Calculated properties

DFT (r2SCAN) run on hexagonal Zr₄C₃P [No. 194] (remark: metallic, and in good metals electrons carry most of the heat) finished: bulk over shear modulus = 1.39, longitudinal sound speed = 7.99 km/s, transverse sound speed = 4.84 km/s, mean sound speed = 5.34 km/s, Debye temperature = 654 K, minimum lattice thermal conductivity = 1.7 W/(m K)
DFT (r2SCAN) run on CuGe2SiAs4 [Fmm2] (remark: metallic, and in good metals electrons carry most of the heat) finished: bulk over shear modulus = 2.83, longitudinal sound speed = 4.20 km/s, transverse sound speed = 2.06 km/s, mean sound speed = 2.31 km/s, Debye temperature = 245 K, minimum lattice thermal conductivity = 0.59 W/(m K)